First-principles data

Q: What does r²SCAN give for Ba3Y2H2O5 [Imm2, orthorhombic]?
A: The nearest neighbours (Y–O) is 2.16 Å, the nearest neighbours (Y–H) is 2.49 Å and the nearest neighbours (Ba–O) is 2.68 Å.

Task: estimate the r2SCAN+rVV10 result for ordered AgBr1.5Cl0.5 [Pm, monoclinic].
Answer: nearest neighbours (Ag–Cl) 2.49 Å and nearest neighbours (Ag–Br) 2.59 Å